Computed values

Within r2SCAN, PrRhSn (space group P-62m) is found to have a C$_{11}$ of 139 GPa, a C$_{12}$ of 89.6 GPa, a C$_{13}$ of 83.5 GPa, a C$_{33}$ of 157 GPa and a C$_{44}$ of 48.1 GPa.
Nb$_{2}$PtSe$_{4}$S$_{2}$ (space group C2/m, #12) was studied in r²SCAN+rVV10, where its C$_{46}$ equals -1.6 GPa.
CaAg$_{2}$In$_{5}$ (space group Immm, #71) was studied in r2SCAN, where its C$_{44}$ equals 14.3 GPa, its C$_{55}$ equals 17.8 GPa and its C$_{66}$ equals 18.9 GPa.
Na$_{2}$Cu(C$_{5}$O$_{5}$)$_{2}$·6H$_{2}$O (space group P$\bar{1}$, #2) was studied in r²SCAN+rVV10, where its C$_{44}$ equals 19.4 GPa, its C$_{55}$ equals 8.2 GPa, its C$_{66}$ equals 4.4 GPa, its C$_{14}$ equals 0.6 GPa, its C$_{15}$ equals -2.3 GPa and its C$_{16}$ equals 1.3 GPa.
Within r2SCAN, La$_{2}$Pd$_{3}$Cu (space group Pmm2, #25) is found to have a C$_{11}$ of 95.4 GPa, a C$_{12}$ of 57.9 GPa, a C$_{13}$ of 56.4 GPa, a C$_{22}$ of 135 GPa, a C$_{23}$ of 114 GPa and a C$_{33}$ of 134 GPa.
Within r2SCAN, LaNi$_{2}$B$_{2}$ (space group C2/c, #15) is found to have a C$_{11}$ of 271 GPa, a C$_{12}$ of 109 GPa, a C$_{13}$ of 92.7 GPa, a C$_{22}$ of 193 GPa, a C$_{23}$ of 142 GPa and a C$_{33}$ of 224 GPa.
Within r2SCAN, Ba$_{2}$Al$_{3}$O$_{6}$F (space group P$\bar{1}$, #2) is found to have a C$_{24}$ of 1.5 GPa, a C$_{25}$ of -2.8 GPa, a C$_{26}$ of -4.3 GPa, a C$_{34}$ of 3.1 GPa, a C$_{35}$ of -2.6 GPa and a C$_{36}$ of 0.1 GPa.
Within r²SCAN+rVV10, Ba$_{2}$Ca$_{2}$Rh (space group C2/m, #12) is found to have a C$_{11}$ of 21.6 GPa, a C$_{12}$ of 11.8 GPa, a C$_{13}$ of 5.2 GPa, a C$_{22}$ of 30.1 GPa, a C$_{23}$ of 12.6 GPa and a C$_{33}$ of 26.4 GPa.